| Crystal | Space group | System | Theory | Remark | Result |
|---|---|---|---|---|---|
| Ga8Se5S3 | P3m1 | -1% biaxial strain in the (0001) plane | r2SCAN+D3(BJ) | - | total energy per atom referenced to zero strain 2.140 meV atom⁻¹; mean in-plane normal stress in the tension-positive convention -1.397 GPa |
| CdZn2O3 | P3m1 | +2.25% isotropic strain within the (10-10) plane | DFT (r2SCAN) | - | total energy per atom referenced to zero strain 6.875 meV atom⁻¹; mean in-plane normal stress in the tension-positive convention 3.831 GPa |
| double perovskite LiLa2NbO6 | - | +1.2% isotropic strain within the (001) plane | SevenNet-0 (machine-learned potential) | - | total energy per atom referenced to zero strain 1.672 meV atom⁻¹; mean in-plane normal stress in the tension-positive convention 1.656 GPa |
| Pt5Zn3 | Cmmm | -2% uniaxial deformation along [001] | MACE-MPA-0 (machine-learned potential) | - | total energy per atom referenced to zero strain 2.359 meV atom⁻¹; uniaxial normal stress (compression negative) -2.462 GPa |
| LuMn2Sn2 | I4/mmm | -4.5% biaxial strain in the (100) plane, other dimensions held | MACE-MPA-0 (machine-learned potential) | not the ground state; doubtful | total energy per atom referenced to zero strain 47.25 meV atom⁻¹; mean in-plane normal stress in the tension-positive convention -9.514 GPa |
| HfNbCoSi2 | C2/m | -1.5% biaxial strain in the (010) plane | PET-OMat-S (machine-learned potential) | - | total energy per atom referenced to zero strain 6.090 meV atom⁻¹; mean in-plane normal stress in the tension-positive convention -4.396 GPa |
| Zr3NO | R-3 | +1.12% shear strain between [1-100] and [0001] | MACE-MPA-0 (machine-learned potential) | - | total energy per atom referenced to zero strain 0.487 meV atom⁻¹; stress in shear 0.944 GPa |
| Pb4STe3 | R-3m | +3% isotropic strain within the (0001) plane | DFT-PBEsol | - | total energy per atom referenced to zero strain 10.84 meV atom⁻¹; mean in-plane normal stress in the tension-positive convention 1.807 GPa |
| Cd5HgS3TeSe2 | Cm | under biaxial strain of -2.4% in the (001) plane, other dimensions fixed | DFT (r2SCAN) | doubtful: two programs disagree under PBEsol | total energy per atom referenced to zero strain 13.35 meV atom⁻¹ |
| Al3GaBP5 | Cm | +2% strain along the [001] axis, no transverse cell relaxation | PET-OMat-S+D3(BJ) (machine-learned potential) | - | total energy per atom referenced to zero strain 3.535 meV atom⁻¹; uniaxial normal stress (compression negative) 3.051 GPa |
| Co2NiCu | P21/m | -1.5% uniaxial deformation along [100] | EAM (force field) | - | total energy per atom referenced to zero strain 1.538 meV atom⁻¹; uniaxial normal stress (compression negative) -2.902 GPa |
| Pb7SSe5Te | R3m | +1.5% uniaxial deformation along [0001] | DFT-PBEsol | - | total energy per atom referenced to zero strain 0.932 meV atom⁻¹; uniaxial normal stress (compression negative) 0.719 GPa |